Computed values

According to HSE06 on r2SCAN geometries, an O atom (bonded to 2 In, 1 Ga and 1 Zn at 1.91 to 2.30 Å) in amorphous InGaZnO4 (cooled at 270 K/ps) (defect-free, quenched sample 1) (remark: such values missed their lab check; a learned potential made the glass) has a NQCC C_Q for ¹⁷O of -2.55 MHz.
According to optB88-vdW//rev-vdW-DF2, CHCHC adsorbed on N/Ti-terminated TiN(100) (remark: the same calculation in rev-vdW-DF2 missed its lab check) has a formation energy ΔEf with respect to gaseous CH₄ and H₂ of 5.09 eV.